| Compound | Space group | Case | Theory | Remark | Result |
|---|---|---|---|---|---|
| beta-trisilicon tetranitride | P63/m | nearest-neighbor Mg_Si–Va_N pair, charge 0, spin 1/2, on the N site with 3 Si at a mean 1.73 Å, about Cs symmetry, nucleus: Si with 3 N at 1.69 Å, with the most spin | HSE06 | this charge is never the stable one | spin density integrated over the atom's Voronoi cell 0.264 electrons; s-projected spin magnetization within the atom's PAW sphere 0.017 electrons; spin-up minus spin-down p occupation in the atom's PAW sphere 0.053 electrons; d contribution to the site's PAW-sphere spin magnetisation 0.015 electrons |
| a-InGaZnO4 (low density, 4.75 g/cc) | - | Zn atom (bonded to 4 O; 3.06 Å from the defect) at an O vacancy holding one H (charge -1; as H on metal; the missing O was bonded to 1 In, 1 Ga and 1 Zn; nearest metals In at 1.7 Å, Zn at 1.8 Å, Ga at 2.3 Å, In at 3.7 Å and In at 4.2 Å) | r²SCAN | not checked against measurements; a learned potential made the glass; metals trap two of the electrons, and in HSE06 such forms are almost never as stable as charge +1; without the cell's charged background, about 0.2 eV higher per unit of positive charge; with the core hole its sign may differ | Zn 1s binding energy shift without final-state effects, relative to the Zn average in the defect-free film -0.33 eV; initial-state ΔBE(Zn 1s) vs. the same atom without the defect 0.17 eV |
| the reaction Mo((CH3)3CN)2(N(CH3)2)2* → Mo(CH3C(CH2)(CH3)N)((CH3)3CN)(N(CH3)2)2* + H* on Mo(110) precovered with 9.1 H per nm² | - | 1.75 nm² cell | RPBE//rev-vdW-DF2 | - | transition-state energy relative to the gas-phase reactant 1.31 eV; transition-state destabilisation relative to the clean surface, both energies referenced to the gas (positive = less stable) 0.80 eV |
| unpassivated GaN(10-10) surface | - | reaction Hf(NMe2)4 → Hf(NMe2)3* + NMe2* (dissociative adsorption), surface cell area 0.99 nm² | r²SCAN+rVV10 | not checked against measurements | pre-reaction adsorption energy, negative when bound -4.74 eV; ΔE_rxn from the separated reactants to the product, at the most favourable site found -4.87 eV |
| hydroxyl-covered (0001) face of hexagonal La2O3 with an areal density of 10.0 OH nm⁻² | - | reaction O-H* + O-Hf(NMe2)3* → (O)2Hf(NMe2)2* + HNMe2 (later ligand exchange; following O-H* + Hf(NMe2)4 → O-Hf(NMe2)3* + HNMe2; the grafted Hf is bonded to one O and two OH of the surface), surface cell area 1.20 nm² | transition-state theory on rev-vdW-DF2//r²SCAN+rVV10 | r2SCAN+rVV10 missed its lab check on barriers | log10(k/s⁻¹) at 100 °C 11.2; log10(k/s⁻¹) at 200 °C 11.5; log10(k/s⁻¹) at 300 °C 11.7; log10(k/s⁻¹) at 400 °C 11.9 |
| SiClF3 adsorbate on Mo3Si(110), Si-terminated | - | - | detailed balance with unit sticking on optB88-vdW//rev-vdW-DF2 | the same calculation in rev-vdW-DF2 missed its lab check on binding energies | log10 k_des(200 °C) in s⁻¹ 12.3; log10 k_des(300 °C) in s⁻¹ 12.8; log10 k_des(400 °C) in s⁻¹ 13.1 |
| the gas-phase dissociation MoCp(allyl)(CO) → MoCp(allyl) + CO | - | - | B2GP-PLYP-D3(BJ)//ωB97X-D3(BJ) | not checked against measurements; a ground state's spin is unsure | BDE(0 K) 2.22 eV |
| gas-phase ligand exchange MoH2Cp2 + Al(CH3)2Cl → MoHCp2Cl + AlH(CH3)2 | - | - | ωB97M-V//ωB97X-D3(BJ) | not checked against measurements; the saddle lies below the separated products | enthalpy of activation at 298 K (singlet pathway, from separated reactants) 90.1 kJ/mol |
| O loss from CH3C(CH3)O* to give CH3CCH3* and O* on Si-terminated C49-TiSi2(021) (a axis shortest, b axis longest) | - | - | harmonic transition-state theory on RPBE//rev-vdW-DF2 | the surface itself rearranges | log10 kf(200 °C) in s⁻¹ 9.5; log10 kf(300 °C) in s⁻¹ 10.2; log10 kf(400 °C) in s⁻¹ 10.7 |
| polar Pca2_1 HfO2(001) slab between the N faces of two ZrN(111) electrodes shorted together | - | 8-cation-layer film, NaCl-type ZrN coherently strained to it, single domain, atomically abrupt interfaces, cubic fluorite as the polarization reference | LDA on r²SCAN+rVV10 geometries | the same calculation in HSE06 missed its lab check; the electrode is strained by up to 6.9%; an electrode reconstructed | n-type SBH (polarization away from the interface) 2.26 eV; electron SBH at the interface on the head side of the polarization vector 3.37 eV; Schottky barrier for holes ΦBp (P away from the contact) 2.11 eV; p-type Schottky barrier with polarisation pointing towards the interface 1.01 eV |
| amorphous In-Ga-Zn oxide (In:Ga:Zn = 4:2:3) | - | O atom (bonded to 2 In, 1 Ga and 1 Zn at 1.83 to 2.35 Å), defect-free, quenched sample 3 | r²SCAN | such values missed their lab check; a learned potential made the glass | C_Q(¹⁷O) -2.33 MHz; electric-field-gradient (EFG) asymmetry η 0.28 |
| clean InN (11-20) | - | reaction GaCH3(g) → GaCH3* (adsorption of a growth species), surface cell area 1.40 nm² | rev-vdW-DF2//r²SCAN+rVV10 | not checked against measurements | adsorption energy E_ads (negative if bound) -2.31 eV |
| Al2Y | Fd-3m | - | r²SCAN | not checked against measurements | Schottky defect formation energy per formula unit, non-interacting defects 5.16 eV; E_f of an antisite pair at infinite separation 3.89 eV; formation energy of an Al Frenkel pair (isolated vacancy and interstitial) 5.61 eV; formation energy of an Y Frenkel pair (isolated vacancy and interstitial) 8.09 eV |
| amorphous SiO2 film surface with an areal OH density of 4.1/nm² | - | reaction O-H* + HfCp2Me2 → O-Hf(C5H5)2Me* + CH4 (HfCp2Me2 = bis(cyclopentadienyl)dimethylhafnium) at a full inhibitor layer of bis(dimethylamino)dimethylsilane (bound by SiMe2(NMe2)2 + H* → SiC4H12N* + C2H7N; 2.1 per nm²), 1.45 nm² surface unit cell, gas-phase pressure of 10 Pa | transition-state theory on r²SCAN+rVV10 | not checked against measurements; one patch of a glass that a learned potential made; the slab has a lower form; with estimated vibrations | log10 of net reaction events per site per second at 150 °C, disregarding competing reactions -10.8; log10 of net reaction events per site per second at 250 °C, disregarding competing reactions -9.3; log10 of net reaction events per site per second at 350 °C, disregarding competing reactions -8.2 |
| amorphous In-Zn oxide (In:Zn = 2:1) | - | In atom (neighbours O at 2.08, 2.18, 2.22, 2.26 and 2.28 Å; nearest metal In at 3.01 Å; 1.88 Å from the defect) at an O vacancy (charge +1; the missing O was bonded to 3 In; nearest metals In at 1.5 Å, In at 1.9 Å, In at 3.4 Å, Zn at 3.5 Å and In at 3.5 Å) | r²SCAN | a learned potential made the glass; it may ionize in a larger cell; this form is never the stable one in HSE06 | s-projected atomic spin population (PAW sphere) 0.028 electrons; on-site p spin magnetisation within the PAW radius 0.031 electrons; l = 2 spin population in the atom's PAW augmentation sphere 0.012 electrons |
| amorphous In-Ga-Zn-O (In:Ga:Zn = 1:1:4) | - | 12 O atoms (those within 4 Å of the defect) at an O vacancy (charge 0; the missing O was bonded to 4 Zn; nearest metals Zn at 1.5 Å, Zn at 1.8 Å, Zn at 1.9 Å, Zn at 3.2 Å and Zn at 3.3 Å) | r²SCAN | not checked against measurements; a learned potential made the glass | average initial-state O 1s core-level binding energy shift relative to the same atoms in the defect-free structure -0.09 eV |
| Si(100)-(2×1), with one F on each dimer atom | - | etch step F2(g) → F (on a further Si and a further Si) + F (on the site's own Si), with the surface's Si-Si parted (the first reaction of F2 near the Si-Si back bond of (*Ge)(*Si)SiF2; once the site has reacted with 1 F2; Ge in place of one of the site's Si neighbours), 1.18 nm² cell | HSE06-D3(BJ)//r²SCAN+rVV10 | not checked against measurements | initial-state adsorption energy Ead (negative for binding) -0.04 eV; energy of the product state with respect to the non-interacting reactants -5.73 eV |
| surface reaction C2H5_ads → C2H4_ads + H_ads on single-crystal Cu(111) | - | - | rev-vdW-DF2 | this method missed its lab check | activation energy (Ea) relative to the adsorbed reactant state 0.73 eV |
| (100)-oriented Si0.5Ge0.5 in the 2×1 dimer reconstruction with one chemisorbed H at every dimer atom | - | Cl atom (in ClMoO2; bonded to Mo) of the adsorbed product of the step Si-H* + MoO2Cl2 → Si-MoO2Cl* + HCl, areal coverage of 0.82 per square nanometer | r²SCAN+rVV10 | one random arrangement of the alloy; the product may have lower forms | d_Cl-Mo 2.27 angstrom; height above the topmost non-hydrogen atom of the adsorbate-free surface 2.3 angstrom |
| amorphous WO3 slab with a surface OH density of 4.1 per nm², modeling the native oxide on tungsten | - | reaction O-H* + MoF6 → O-MoF5* + HF, 1.46 nm² surface unit cell | r²SCAN+rVV10 | not checked against measurements; one patch of a glass that a learned potential made | reaction energy to the fully separated products, referenced to the separated reactants -0.31 eV |
| tetragonal (P42/nmc) HfO2:La with La at a cation-site fraction of 12.5% and compensating V_O at an O-site fraction of 3.12% | - | σ = 0, single SQS configuration, Hf28La4O62 | r²SCAN+rVV10 | the tetragonal cell is distorted, and is tetragonal only on average; nearer to cubic than to tetragonal | Q_Bader(La), mean 2.15 e; Q_Bader(Hf), mean 2.73 e; Q_Bader(O), mean -1.37 e |
| the aqueous cleavage of the Si-C bond of Si(CH2SiH3)2F-CH2SiH3 (a cluster model of SiC or SiCO) by OH⁻ | - | 3 further explicit waters, etchant at 1 mol/L, associative path | PBE0-D3(BJ)/SMD//B3LYP-D4 | this method missed its lab check | G_rel of the reactant complex (RC) at 25 °C, with the infinitely separated reactants set to zero 34.7 kJ/mol; Gibbs free energy of the first transition state (Si-O bond formation) relative to the separated reactants at 25 °C 53.9 kJ/mol; Gibbs energy of the addition intermediate at 25 °C measured from the isolated reactants 23.9 kJ/mol; G_rel(TS2) at 25 °C (Si–C bond rupture and H transfer, separated reactants = 0) 108.6 kJ/mol; Gibbs free energy change from the separated reactants to the product complex at 25 °C -81.1 kJ/mol |
| Ti(OH)3-NHTi(OH)3 + HF reaction in water (Ti–N cleavage, cluster model of an oxidized Ti nitride surface) | - | 3 extra explicit H2O, [etchant] = 1 M, incoming ligand coordinates to the metal first | LC-ωPBE-D3(BJ)/SMD//B3LYP-D4 | this method missed its lab check; includes the metal's uptake of water; the metal may hold too few waters; forms with a further bridge, which can be much lower, were left out | G_rel of the reactant complex (RC) at 25 °C, with the infinitely separated reactants set to zero -29.0 kJ/mol; Gibbs free energy of the first transition state (Ti-F bond formation) relative to the separated reactants at 25 °C -18.3 kJ/mol; Gibbs free energy of the intermediate (bond intact, new non-water ligand on the metal) relative to the separated reactants at 25 °C -46.5 kJ/mol; relative free energy of TS2 at 25 °C (Ti-N cleavage, separated reactants taken as zero) -22.0 kJ/mol; Gibbs free energy change from the separated reactants to the product complex at 25 °C -101.0 kJ/mol |
| SiH2 on the hydroxylated (0001) face of alpha-phase Al2O3 bearing 15.3 bridging OH nm⁻² | - | undissociated, 0.73 molecules/nm² | r²SCAN+rVV10 | not checked against measurements | electronic adsorption energy ΔE_ads, exothermic negative -1.99 eV |